Computed values

At the r2SCAN+rVV10 level, single-layer NbOI2 with the NbOI2 structure (at +4% strain along the halogen-bridged axis with the other axis held, uniform polarization reversal at fixed lattice, at the transition state) (remark: not checked against measurements) shows a minimum bond length d(Nb–O) for Nb in 6-fold coordination of 1.84 angstrom, a max d(Nb-O) for CN(Nb) = 6 of 2.05 angstrom, a minimum bond length d(Nb–I) for Nb in 6-fold coordination of 2.78 angstrom and a max d(Nb-I) for CN(Nb) = 6 of 2.93 angstrom.